At the r2SCAN meta-GGA level, GdLuO3 (Pnma) shows a largest site-resolved magnetic moment of 6.85 μB, a μ0M of 0.00 T and an energy gain of the FM state over the most stable alternative spin configuration of -1 meV per magnetic atom.
At the HSE06 hybrid DFT level, Tl2PdI2Br4 (I4/mmm) shows a computed band gap of 0.87 eV.